Within r²SCAN+rVV10, triclinic C₁₈H₁₆S₂ [P1̄, #2] is found to have an energy separation ΔE to the next valence band of 1.60 eV.